We ran evGW@r2SCAN on Ge₃Si₃N₈ [R3, No. 146] (-3% uniaxial strain along [0001]) and found that its calculated VBM–CBM gap is 5.48 eV. We ran mTASK on PbCdP₂ [P4̄m2, No. 115] and found that its DOS within ~0.2 eV of EF is 0.026 states/eV per atom.